Simulation summary

Compound	System	Functional	Remark	Result
bare Ru(0001) surface	reaction BuSH → SBu* + H* (by S-H scission; BuSH = butanethiol), 1.01 nm² cell, gas at 10 Pa	transition-state theory on rev-vdW-DF2//r²SCAN+rVV10	this method missed its lab check on sticking probabilities	log10 of the net rate per site in s⁻¹, ignoring competing reactions (150 °C) 4.4; log10 of the net rate per site in s⁻¹, ignoring competing reactions (250 °C) 4.4; log10 of the net rate per site in s⁻¹, ignoring competing reactions (350 °C) 4.3; log10 of the net rate per site in s⁻¹, ignoring competing reactions (450 °C) 4.3
methylated amorphous SiO2 with 2.8 Si-CH3/nm² and 1.4 OH/nm² (model of SiOCH)	reaction RuCpEt(CO)2 → Ru(C5H5)Et(CO)* + CO (RuCpEt(CO)2 = dicarbonyl(cyclopentadienyl)(ethyl)ruthenium) at a full inhibitor layer of (dimethylamino)trimethylsilane (bound by SiMe3(NMe2) + H* → SiC3H9* + C2H7N; 0.7 per nm²), 1.45 nm² cell, gas at 10 Pa	transition-state theory on rev-vdW-DF2//r²SCAN+rVV10	not checked against measurements; an unconfirmed saddle; one patch of a glass that a learned potential made; the separated products may be too high; the slab may have a lower form; with estimated vibrations	log10 of the net rate per site in s⁻¹, ignoring competing reactions (150 °C) -23.7; log10 of the net rate per site in s⁻¹, ignoring competing reactions (250 °C) -19.5; log10 of the net rate per site in s⁻¹, ignoring competing reactions (350 °C) -16.6
non-crystalline Ta2O5 with 4.7 surface OH groups per square nanometer	reaction O-H* + Si(nPr)(OMe)3 → O-Si(nPr)(OMe)2* + MeOH (Si(nPr)(OMe)3 = trimethoxy(propyl)silane), 1.27 nm² cell, gas at 10 Pa	transition-state theory on optB88-vdW//r²SCAN+rVV10	r2SCAN+rVV10 missed its lab check on sticking probabilities; one patch of a glass that a learned potential made; other bonds change too; the saddle may be that of another motion; the slab has a lower form	log10 of the net rate per site in s⁻¹, ignoring competing reactions (150 °C) 0.1; log10 of the net rate per site in s⁻¹, ignoring competing reactions (250 °C) 0.6; log10 of the net rate per site in s⁻¹, ignoring competing reactions (350 °C) -0.2; log10 of the net rate per site in s⁻¹, ignoring competing reactions (450 °C) -0.8
bare Cu(111) surface	reaction [C6H6N]* + HfCp(NMe2)3 → NMe2* + [C6H6N]Hf(C5H5)(NMe2)2 (HfCp(NMe2)3 = (cyclopentadienyl)tris(dimethylamido)hafnium) at a full inhibitor layer of aniline (bound by aniline → C6H6N* + ½ H2; 5.4 per nm²), less one molecule per cell,, 1.48 nm² cell, gas at 10 Pa	transition-state theory on r²SCAN+rVV10	not checked against measurements; a higher saddle may lie on the way; a surface atom is drawn up, over an unknown barrier; an inhibitor lifts off the surface, over an unknown barrier; from a constrained structure, not a true saddle; the true top may be higher; with estimated vibrations	log10 of the net rate per site in s⁻¹, ignoring competing reactions (150 °C) -29.5; log10 of the net rate per site in s⁻¹, ignoring competing reactions (250 °C) -24.3; log10 of the net rate per site in s⁻¹, ignoring competing reactions (350 °C) -20.8
non-crystalline Al2O3 with 7.2 surface OH groups per square nanometer	reaction MoCl5 → MoCl4* + Cl* at a full inhibitor layer of trichloro(propyl)silane (bound by Si(nPr)Cl3 + H* → SiC3H7Cl2* + HCl; 2.7 per nm²), 1.11 nm² cell, gas at 10 Pa	transition-state theory on HSE06-D3(BJ)//r²SCAN+rVV10	not checked against measurements; from a constrained structure, not a true saddle; in the adsorbed product the ligand only bridges to the surface; one patch of a glass that a learned potential made; the product can fall back, so it assumes a further step that takes 1 s; the slab has a lower form; with estimated vibrations	log10 of the net rate per site in s⁻¹, ignoring competing reactions (250 °C) -17.1; log10 of the net rate per site in s⁻¹, ignoring competing reactions (400 °C) -16.4; log10 of the net rate per site in s⁻¹, ignoring competing reactions (550 °C) -15.9
amorphous WO3 with 4.1 × 10¹⁴ OH/cm² (model of W native oxide)	reaction O-[C3H9Si]* + HfCl4 → O-HfCl3* + [C3H9Si]Cl at a full inhibitor layer of (dimethylamino)trimethylsilane (bound by SiMe3(NMe2) + H* → SiC3H9* + C2H7N; 2.7 per nm²), less one molecule per cell,, 1.46 nm² cell, gas at 10 Pa	transition-state theory on optB88-vdW//r²SCAN+rVV10	not checked against measurements; one patch of a glass that a learned potential made; with estimated vibrations	log10 of the net rate per site in s⁻¹, ignoring competing reactions (150 °C) -11.1; log10 of the net rate per site in s⁻¹, ignoring competing reactions (250 °C) -8.8; log10 of the net rate per site in s⁻¹, ignoring competing reactions (350 °C) -7.5
non-crystalline HfO2 with 6.7 surface OH groups per square nanometer	reaction O-[C3H9Si]* + Hf(NMe2)4 → O-Hf(NMe2)3* + [C3H9Si]NMe2 (Hf(NMe2)4 = tetrakis(dimethylamido)hafnium) at a full inhibitor layer of (diethylamino)trimethylsilane (bound by SiMe3(NEt2) + H* → SiC3H9* + C4H11N; 2.5 per nm²), 1.19 nm² cell, gas at 10 Pa	transition-state theory on optB88-vdW//r²SCAN+rVV10	not checked against measurements; an unconfirmed saddle; one patch of a glass that a learned potential made; other bonds change too; with estimated vibrations	log10 of the net rate per site in s⁻¹, ignoring competing reactions (150 °C) -17.2; log10 of the net rate per site in s⁻¹, ignoring competing reactions (250 °C) -15.4; log10 of the net rate per site in s⁻¹, ignoring competing reactions (350 °C) -14.1
clean TiN(100)	reaction Ru(tmm)(CO)3 → Ru(tmm)(CO)2* + CO* (Ru(tmm)(CO)3 = tricarbonyl(trimethylenemethane)ruthenium) at a full inhibitor layer of pivalic acid (bound by tBuCOOH → C5H9O2* + ½ H2; 3.9 per nm²), less one molecule per cell,, 1.78 nm² cell, gas at 10 Pa	transition-state theory on rev-vdW-DF2//r²SCAN+rVV10	not checked against measurements; from a constrained structure, not a true saddle; the product can fall back, so it assumes a further step that takes 1 s; with estimated vibrations	log10 of the net rate per site in s⁻¹, ignoring competing reactions (150 °C) -39.2; log10 of the net rate per site in s⁻¹, ignoring competing reactions (250 °C) -34.3; log10 of the net rate per site in s⁻¹, ignoring competing reactions (350 °C) -31.0
bare W(110) surface	reaction [S]* + SiH3(NiPr2) → NiPr2* + [S]SiH3 (SiH3(NiPr2) = (diisopropylamino)silane) at a full inhibitor layer of butanethiol (bound by BuSH → C4H9* + S* + ½ H2; 2.7 per nm²), 1.48 nm² cell, gas at 10 Pa	transition-state theory on optB88-vdW//r²SCAN+rVV10	not checked against measurements; from a constrained structure, not a true saddle; the final products' energy is unknown; with estimated vibrations	log10 of the net rate per site in s⁻¹, ignoring competing reactions (150 °C) -37.8; log10 of the net rate per site in s⁻¹, ignoring competing reactions (250 °C) -28.7; log10 of the net rate per site in s⁻¹, ignoring competing reactions (350 °C) -24.2
bare Mo(110) surface	reaction Hf(NMe2)4 → C8H23HfN4* + H* (by C-H scission; Hf(NMe2)4 = tetrakis(dimethylamido)hafnium) at a full inhibitor layer of ethanol (bound by EtOH → C2H5O* + ½ H2; 5.9 per nm²), less one molecule per cell,, 1.54 nm² cell, gas at 10 Pa	transition-state theory on optB88-vdW//r²SCAN+rVV10	not checked against measurements; assumes that the H is carried off; the reference layer relaxed to a lower form; with estimated vibrations	log10 of the net rate per site in s⁻¹, ignoring competing reactions (150 °C) -11.3; log10 of the net rate per site in s⁻¹, ignoring competing reactions (250 °C) -10.4; log10 of the net rate per site in s⁻¹, ignoring competing reactions (350 °C) -9.7
bare C54-TiSi2(001)	reaction [C4H9O3P]H* + MoCl5 → [C4H9O3P]MoCl4* + HCl at a full inhibitor layer of butylphosphonic acid (bound by BuPO3H2 → PC4H10O3* + H*; 3.8 per nm²), 1.57 nm² cell, gas at 10 Pa	transition-state theory on rev-vdW-DF2//r²SCAN+rVV10	not checked against measurements; each molecule is taken to wait as the bound ion; from a constrained structure, not a true saddle; the adsorbed precursor is ionized, so this holds only at about one per cell; the constraint may raise the top; the products lie above the transition state; the separated products may be too high; the slab has a lower form; with estimated vibrations	log10 of the net rate per site in s⁻¹, ignoring competing reactions (250 °C) -2.9; log10 of the net rate per site in s⁻¹, ignoring competing reactions (400 °C) -1.2; log10 of the net rate per site in s⁻¹, ignoring competing reactions (550 °C) -1.4
non-crystalline TiO2 with 4.1 surface OH groups per square nanometer	reaction O-H* + Ru(EtCp)2 → O-Ru(EtCp)* + EtCpH (Ru(EtCp)2 = bis(ethylcyclopentadienyl)ruthenium) at a full inhibitor layer of bis(dimethylamino)dimethylsilane (bound by SiMe2(NMe2)2 + H* → SiC4H12N* + C2H7N; 2.0 per nm²), 1.46 nm² cell, gas at 10 Pa	transition-state theory on optB88-vdW//r²SCAN+rVV10	not checked against measurements; no saddle was found; one patch of a glass that a learned potential made; the products lie above the transition state; with estimated vibrations	log10 of the net rate per site in s⁻¹, ignoring competing reactions (150 °C) -15.4; log10 of the net rate per site in s⁻¹, ignoring competing reactions (250 °C) -11.8; log10 of the net rate per site in s⁻¹, ignoring competing reactions (350 °C) -9.4
a-Si3N4 with an areal density of 4.3 per nm² for NH2 and 4.3 per nm² for NH	reaction N-H* + MoCl5 → N-MoCl4* + HCl at a full inhibitor layer of octylphosphonic acid (bound by OctPO3H2 + NH2* → PC8H18O3* + NH3; 4.3 per nm²), 1.16 nm² cell, gas at 10 Pa	transition-state theory on rev-vdW-DF2//r²SCAN+rVV10	not checked against measurements; from a constrained structure, not a true saddle; its edge-sharing tetrahedra may be unusually reactive; one patch of a glass that a learned potential made; other bonds change too; the final products' energy is unknown; the slab has a lower form; with estimated vibrations	log10 of the net rate per site in s⁻¹, ignoring competing reactions (250 °C) -46.5; log10 of the net rate per site in s⁻¹, ignoring competing reactions (400 °C) -36.6; log10 of the net rate per site in s⁻¹, ignoring competing reactions (550 °C) -30.3
disordered RuO2 on Ru(0001) with an OH density of 3.8 nm⁻² (ruthenium native-oxide model)	reaction aniline → NHPh* + H* (by N-H scission), 1.57 nm² cell, gas at 10 Pa	transition-state theory on rev-vdW-DF2//r²SCAN+rVV10	this method missed its lab check on sticking probabilities; its electronic state is in doubt; one patch of a glass that a learned potential made; the product can fall back, so it assumes a further step that takes 1 s; with estimated vibrations	log10 of the net rate per site in s⁻¹, ignoring competing reactions (150 °C) -8.5; log10 of the net rate per site in s⁻¹, ignoring competing reactions (250 °C) -7.4; log10 of the net rate per site in s⁻¹, ignoring competing reactions (350 °C) -8.3; log10 of the net rate per site in s⁻¹, ignoring competing reactions (450 °C) -8.9
hydroxylated monoclinic ZrO2(-111), with 4.5 bridging OH per nm²	reaction MoOF4 → MoOF3* + F*, 1.33 nm² cell, gas at 10 Pa	transition-state theory on optB88-vdW//r²SCAN+rVV10	r2SCAN+rVV10 missed its lab check on sticking probabilities; includes a rearrangement of the surface; the product can fall back, so it assumes a further step that takes 1 s; with estimated vibrations	log10 of the net rate per site in s⁻¹, ignoring competing reactions (150 °C) -12.8; log10 of the net rate per site in s⁻¹, ignoring competing reactions (250 °C) -10.4; log10 of the net rate per site in s⁻¹, ignoring competing reactions (350 °C) -8.7; log10 of the net rate per site in s⁻¹, ignoring competing reactions (450 °C) -7.6
amorphous MoO3 with 4.1 OH per nm² (a model of molybdenum's native oxide)	reaction O-H* + Hf(NMe2)4 → O-Hf(NMe2)3* + HNMe2 (Hf(NMe2)4 = tetrakis(dimethylamido)hafnium) at a full inhibitor layer of aniline (bound by aniline + OH* → C6H6N* + H2O; 2.7 per nm²), 1.46 nm² cell, gas at 10 Pa	transition-state theory on HSE06-D3(BJ)//r²SCAN+rVV10	not checked against measurements; a structure isn't fully relaxed; from a constrained structure, not a true saddle; its electronic state is in doubt; one patch of a glass that a learned potential made; with estimated vibrations	log10 of the net rate per site in s⁻¹, ignoring competing reactions (150 °C) -5.2; log10 of the net rate per site in s⁻¹, ignoring competing reactions (250 °C) -1.8; log10 of the net rate per site in s⁻¹, ignoring competing reactions (350 °C) -0.9
Cu native-oxide surrogate, Cu2O(100) with 5.6 bridging OH per square nanometer	reaction [C6H6N]* + Ru(EtCp)2 → EtCp* + [C6H6N]Ru(EtCp) (Ru(EtCp)2 = bis(ethylcyclopentadienyl)ruthenium) at a full inhibitor layer of aniline (bound by aniline + OH* → C6H6N* + H2O; 4.2 per nm²), 1.43 nm² cell, gas at 10 Pa	transition-state theory on rev-vdW-DF2//r²SCAN+rVV10	not checked against measurements; a surface atom is drawn up, over an unknown barrier; from a constrained structure, not a true saddle; the final products' energy is unknown; with estimated vibrations	log10 of the net rate per site in s⁻¹, ignoring competing reactions (150 °C) -56.6; log10 of the net rate per site in s⁻¹, ignoring competing reactions (250 °C) -45.9; log10 of the net rate per site in s⁻¹, ignoring competing reactions (350 °C) -38.5
Si(100) (2×1) reconstructed surface with every dimer atom capped by one Cl	reaction Cl* + B2H6 → H* + B2H5Cl, 1.18 nm² cell, gas at 10 Pa	transition-state theory on HSE06-D3(BJ)//r²SCAN+rVV10	r2SCAN+rVV10 missed its lab check on sticking probabilities	log10 of the net rate per site in s⁻¹, ignoring competing reactions (150 °C) -18.6; log10 of the net rate per site in s⁻¹, ignoring competing reactions (250 °C) -14.8; log10 of the net rate per site in s⁻¹, ignoring competing reactions (350 °C) -12.2; log10 of the net rate per site in s⁻¹, ignoring competing reactions (450 °C) -10.3